First-principles data

Q: What does ωB97M-V//ωB97X-D3(BJ) give for the gas-phase dissociative electron attachment e⁻ + Cu(nacnac)(CO) → Cu(CO)⁻ (as loosely held pieces) + nacnac (nacnac: N,N'-dimethyl-2,4-pentanediiminato) (remark: not checked against measurements; a ground state's spin is unsure)?
A: The minimum energy thermochemically required for the reaction at 0 K is 3.57 eV.

Q: What does rev-vdW-DF2//r2SCAN+rVV10 give for Ti(OiPr)4 adsorbed on fluorinated α-Al2O3(0001), with 15.3 bridging F per nm² (undissociated, 0.73 molecules/nm²) (remark: not checked against measurements)?
A: The adsorbate binding energy Eb (more negative = stronger binding) is -0.70 eV.

Q: What does r2SCAN + Boltzmann transport with a constant mean free path give for CsCl-type AlNi (r2SCAN lattice parameters and atomic positions) (remark: this method missed its lab check)?
A: The ordinary Hall coefficient for ωcτ ≪ 1 at 295 K (RH < 0 for electrons) is 0.600 ×10⁻¹⁰ m³/C.

Q: What does DFT (PBEsol) give for the band of the Si-H stretch of SiH3 bonded to Si (the lower in wavenumber of 2 such; one mode per cell) at the reacting site after the step Si2H6(g) → Si2H5* + H* (at the two atoms of one dimer (bare Si and bare Si)) on clean Si0.25Ge0.75(001)-2×1 (cell covering 2.5 square nanometres) (remark: the product may have lower forms)?
A: The harmonic frequency is 1743 1/cm.